Formula & Symmetry & Case & Theory & Remark & Result \\
\hline
Sr$_2$TlGa$_3$P$_4$ & No. 8 & - & PBEsol & doubtful: it relaxed to a cell whose proportions differ from the given one's by over 8% & average volume per atom 23 Å3/atom \\
W$_4$SeTe$_7$ & No. 8 & - & HSE12s & - & computed lowest direct bandgap 1.181 eV \\
Li3SbS4 & P-43m & -0.5% biaxial strain in the (001) plane & r2SCAN & - & static dielectric constant 7 \\
Sn$_2$GeSi$_5$ & No. 156 & - & HISS & doubtful & computed lowest direct bandgap 0.535 eV \\
KLiHgS$_2$ & No. 119 & - & PET-MAD-S 1.6 (machine-learned potential) & - & lowest zone-centre optic mode frequency (negative when imaginary) 52.49 1/cm \\
Rb$_2$VF$_4$ & No. 139 & -0.5% biaxial strain in the (001) plane & PBEsol & - & highest Γ-point phonon frequency of the simulation cell 505.8 1/cm; maximum local spin moment 2.309 Bohr magnetons; elastic strain energy 0.321 meV/atom; average in-plane normal stress (+ tensile, − compressive) -0.623 GPa \\
PtAu2 & C2/m & - & r2SCAN & - & density 19.52 g/cm3; mean nearest-neighbour distance 2.847 Å; cell parameter a 9.072 Å; unit cell dimension b 4.034 Å; unit-cell edge length c 5.780 Å; lattice parameter β (conventional cell) 108.7 deg \\
MgCdZnWO6 & R3 & - & PBEsol & without LO-TO splitting & highest-frequency Γ mode without LO–TO splitting 808 1/cm \\